Calculated properties

Q: What does HISS give for perovskite calcium iridate?
A: The average DOS within approximately ±0.4 eV of the Fermi level is 0.295 states/eV per atom.

Q: What does r²SCAN+D3(BJ) give for Si replacing Al in Ti2AgAl3 [R-3m, rhombohedral] (sublattice concentration 1/12)?
A: The average DOS within approximately ±0.4 eV of the Fermi level is 0.545 states/eV per atom, the spin polarisation of the electronic states near the Fermi level is -31.85 % and the highest spin moment of any atom is 0.765 μ_B.

Task: estimate the SG4 result for Ti10Sn7 [P-31m, trigonal].
Answer: average DOS within approximately ±0.4 eV of the Fermi level 0.883 states/eV per atom

Task: estimate the r²SCAN+SOC result for Bi replacing Sn in Ca4SnP [P4/mmm, tetragonal] (sublattice concentration 1/4).
Answer: average DOS within approximately ±0.4 eV of the Fermi level 0.371 states/eV per atom

Task: estimate the r2SCAN meta-GGA result for Sr3Ca4Zn [P4/mmm, tetragonal].
Answer: average DOS within approximately ±0.4 eV of the Fermi level 1.096 states/eV per atom

Q: What does SOGGA give for a neutral He interstitial in PdIn [P6/mmm, hexagonal] (supercell size: 36 atoms)?
A: The average DOS within approximately ±0.4 eV of the Fermi level is 0.393 states/eV per atom.

Q: What does r2SCAN meta-GGA give for a neutral Sc monovacancy (site 2 of 3) in LaSc3Zn4 [P4/mmm, tetragonal] (supercell size: 32 atoms)?
A: The average DOS within approximately ±0.4 eV of the Fermi level is 0.819 states/eV per atom.

Q: What does AM05 give for P replacing C in cubic dititanium carbide (x_P = 25%)?
A: The average DOS within approximately ±0.4 eV of the Fermi level is 0.782 states/eV per atom.